Simulation summary

According to r²SCAN, a Ga atom (bonded to 4 O; 3.95 Å from the defect) at interstitial H (charge -1; as H on metal; nearest metals Zn at 1.8 Å, In at 1.9 Å, Zn at 2.5 Å, Ga at 2.8 Å and In at 3.1 Å) in underdense amorphous InGaZnO4 of density 5.53 g/cm³ (remark: not checked against measurements; a learned potential made the glass; usually not the lowest form at this charge; without the cell's charged background, about 0.2 eV higher per unit of positive charge; with the core hole its sign may differ) has an initial-state Ga 1s binding-energy shift (relative to its element's mean in the defect-free film) of -0.08 eV and an initial-state Ga 1s binding-energy shift (relative to the same atom without the defect) of -0.39 eV. According to PBE0-D3(BJ)//ωB97X-D3(BJ), the gas-phase ion-pair formation e⁻ + CuH(acac) → Cu(acac)⁺ + H⁻ + e⁻ (acac: acetylacetonato) (remark: not checked against measurements) has a thermochemical threshold energy at 0 K of 8.84 eV. At the r²SCAN level, an O atom (bonded to 2 In and 2 Zn; 3.49 Å from the defect) at an O vacancy (charge 0; the missing O was bonded to 3 In and 1 Zn; nearest metals In at 1.8 Å, Zn at 1.8 Å, In at 2.5 Å, In at 3.1 Å and Zn at 3.6 Å) in non-crystalline In–Ga–Zn oxide with [In]:[Ga]:[Zn] = 4:2:3 (remark: not checked against measurements; a learned potential made the glass; with the core hole its sign may differ) shows an initial-state O 1s binding-energy shift (relative to its element's mean in the defect-free film) of 0.25 eV and an initial-state O 1s binding-energy shift (relative to the same atom without the defect) of -0.13 eV. According to a collision-limit estimate on r2SCAN-D4//PBE0-D3(BJ), the gas-phase reaction SbCl2(OSiMe3) → SbCl2 + OSiMe3 (remark: not checked against measurements) has a log10 of an upper bound on the high-pressure rate constant in s⁻¹ (200 °C) of -19.9, a log10 of an upper bound on the high-pressure rate constant in s⁻¹ (300 °C) of -13.0 and a log10 of an upper bound on the high-pressure rate constant in s⁻¹ (400 °C) of -8.1. According to HSE06 ΔSCF on r2SCAN+rVV10 geometries, a C atom (in C8H19MoN2O; bonded to N and 3 C; one of 2 alike) of the adsorbed product of the step O-Mo(NtBu)2(NMe2)* + H2O → O-Mo(NtBu)2(OH)* + HNMe2 (earlier: Mo(NtBu)2(NMe2)2 binds at O-H and loses NMe2 as HNMe2) on (101) surface of α-cristobalite SiO2 with a single-silanol density of 4.9 nm⁻² (coverage 0.61 per nm²) (remark: its lab check passed, but had no case like this; the product may have lower forms) has a core-level C 1s binding energy (from the vacuum level of the adsorbate-free surface, calibrated to one measured line) of 291.53 eV. According to ωB97X-D3(BJ), gaseous HSO2⁺ (singlet, rearranged, cation of: hydridodioxosulfur) has a shortest S-O distance of 1.401 Å and a S-H distance of 2.155 Å. According to r2SCAN+rVV10, a pseudomorphic Al overlayer on Ir(111) has a biaxial misfit strain (positive if stretched) (against its own fcc (111)) of -3.9 %. At the RPBE//r2SCAN+rVV10 level, the reaction AlCl3* + CO(g) → AlCl3(CO)* at a top Al atom (originally bonded to 3 O) on adsorbate-free α-Al2O3(0001) (1.37 nm² cell) (remark: not checked against measurements; a state may be metastable) shows a reaction energy of the ligand's uptake of 1.87 eV. According to transition-state theory on r2SCAN+rVV10, the reaction C5H7O2* + H2O → Hacac + OH* at a full inhibitor layer of acetylacetone (enol) (bound by Hacac + OH* → C5H7O2* + H2O; 2.0 per nm²) on a-TiO2 (4.1 OH/nm²) (1.46 nm² cell, gas at 10 Pa) (remark: this method missed its lab check on layers' densities and losses; one patch of a glass that a learned potential made) has a log10 of the rate constant of desorption of the gaseous product in s⁻¹ (250 °C) of 11.4 and a log10 of the reaction probability per collision (250 °C) of -5.3. According to a collision-limit estimate on r2SCAN-D4//PBE0-D3(BJ), the gas-phase reaction [Sn(OMe)4]2 → 2 Sn(OMe)4 (remark: not checked against measurements) has a log10 of an upper bound on the high-pressure rate constant in s⁻¹ (200 °C) of 4.0, a log10 of an upper bound on the high-pressure rate constant in s⁻¹ (300 °C) of 6.8 and a log10 of an upper bound on the high-pressure rate constant in s⁻¹ (400 °C) of 8.7. At the PBE0-D3(BJ)//ωB97X-D3(BJ) level, the gas-phase ion-pair formation e⁻ + TeCl(NEtMe) → TeCl⁻ + NEtMe⁺ (rearranged) + e⁻ (remark: not checked against measurements) shows a thermochemical threshold energy at 0 K of 4.91 eV. At the B2GP-PLYP-D3(BJ)//ωB97X-D3(BJ) level, the gas-phase dissociation TaCl4(dmp) → TaCl3(dmp) + Cl (dmp: 3-dimethylaminopropyl) (remark: not checked against measurements) shows a bond dissociation energy at 0 K of 3.94 eV. According to PBEsol on r2SCAN geometries, an extra Li atom in amorphous SiO2 of low density (Fermi level at mid-gap) (remark: not checked against measurements; the glass is a bond-switching model) has a most stable charge state of 1 e. At the r2SCAN+rVV10 level, the band of the antisymmetric Hf-F stretch of F bonded to three Hf (mixed with the Hf-F stretch of F bonded to two Hf; 3 modes per cell) on fluorinated monoclinic HfO2(-111), with 18.3 F per nm² (1.3 nm² cell) (remark: such values missed their lab check in r2SCAN+rVV10) shows a harmonic wavenumber (intensity-weighted mean) of 526 cm-1. At the transition-state theory on rev-vdW-DF2//r2SCAN+rVV10 level, the reaction HfI4 → HfI3* + I* at a full inhibitor layer of pyridine (bound by pyridine → pyridine*; 2.5 per nm²), less one molecule per cell, on clean (0001) surface of ruthenium (1.57 nm² cell, gas at 10 Pa) (remark: not checked against measurements; other bonds change too; the inhibitors move aside, over an unknown barrier; the product can fall back, so it assumes a further step that takes 1 s; with estimated vibrations) shows a log10 of the net rate per site in s⁻¹, ignoring competing reactions (150 °C) of -1.1, a log10 of the net rate per site in s⁻¹, ignoring competing reactions (250 °C) of -0.8 and a log10 of the net rate per site in s⁻¹, ignoring competing reactions (350 °C) of -0.5. At the PBEsol ΔSCF on r2SCAN+rVV10 geometries level, a surface Si atom (bonded to 3 Si, and to Si of the adsorbate; 0.2 Å below the adsorbate-free surface's top heavy atom) beside reacted SiMe3(NHSiMe3) (split into C3H9Si (on Si) and C3H10NSi (on Si)) on bare (100)-oriented silicon surface with asymmetric dimers in a primitive (2×2) pattern (coverage 0.85 per nm²) (remark: its lab check passed, but had no case like this; other products may be lower) shows a core-level Si 2p3/2 binding energy (from the vacuum level of the adsorbate-free surface, calibrated to one measured line) of 104.23 eV and a core-level Si 2p3/2 binding-energy shift (relative to the substrate's own line) of -0.11 eV.